According to r²SCAN, Ni2Au2In [#74] has a lightness (L*) of 78, an a* coordinate in CIELAB color space of 1, a b* coordinate in CIELAB colour space of 2 and a C* of 3.